{"formula": "Ta3Si", "sg": "P42/n", "case": "dilute Fe solute", "xc": "DFT-r2SCAN", "E_sol(Fe) [eV]": 0.58, "E_sol(Fe) at the solubility limit [eV]": 0.78, "V(cell with one Fe solute) − V(pristine cell) [Å3]": -0.4, "binding energy of the iron–vacancy complex [eV]": 0.16}